Calculated properties

We ran HSE06@PBE on a (112̄0) slab of wurtzite SiGe (P6₃mc) (7.9 Å film, hydrogen-capped) and found that its CBM depth below vacuum is 2.84 eV.